Calculated properties

Task: estimate the r2SCAN+D3(BJ)-ATM result for HfZn2Si [No. 123].
Answer: cell volume per atom 15.2 Å³/atom

Q: What does PBEsol give for NbMoCu6 [No. 123] (in the NbMoAl6 lattice)?
A: The near-Fermi-level density of states (DOS, window half-width ≈ 0.2 eV) is 1.133 states/eV per atom, the spin polarization around the Fermi energy is 13.80 % and the largest on-site spin moment is 1.121 Bohr magnetons.

Q: What does LMBJ give for ordered Ge0.5Si0.5C [No. 160] (at 5 GPa)?
A: The calculated minimum direct band gap is 2.732 eV.

Task: estimate the PBEsol result for Mg2BC2 [No. 139].
Answer: cell volume per atom 11.4 Å³/atom